{"compound": "N-incorporated SiO2 on Si(110)", "system": "Si atom (bonded to 3 O at 1.61 to 1.64 Å and 1 Si at 2.39 Å; 1.5 Å into the amorphous SiO2 from the interface) in a stack", "method": "HSE06", "remark": "one small model of the interface", "net charge on Si from ground-state IAO population analysis [e]": 1.49}